Simulation summary

r²SCAN predicts that Be2Zn4S2TeSe3 (C2) has a mass density of 4.752 g/cm³, a mean NN distance of 2.329 Å, an a-axis lattice constant of 5.466 Å, a unit cell dimension b of 16.57 Å, a lattice parameter c of 5.465 Å and an angle between the a and c axes of the conventional cell of 90.32 °.